the reaction CHCCHC* → 2 CHC* on Ru(10-15) by harmonic transition-state theory on optB88-vdW//rev-vdW-DF2 (remark: the same calculation in rev-vdW-DF2 missed its lab check on barriers) → log10 of the forward rate constant in s⁻¹ at 200 °C 2.9, log10 of the forward rate constant in s⁻¹ at 300 °C 4.8, log10 of the forward rate constant in s⁻¹ at 400 °C 6.2, log10 of the reverse rate constant in s⁻¹ at 300 °C, per site at unit coverages -5.0
AlH2Br* → AlHBr* + H* on Mo(110) by harmonic transition-state theory on r2SCAN+rVV10//rev-vdW-DF2 (remark: the same calculation in rev-vdW-DF2 missed its lab check on barriers) → log10 of the forward rate constant in s⁻¹ at 200 °C 12.8, log10 of the forward rate constant in s⁻¹ at 300 °C 12.8, log10 of the forward rate constant in s⁻¹ at 400 °C 12.8, log10 of the reactive uptake coefficient per gas-surface collision at T = 300 °C 0.0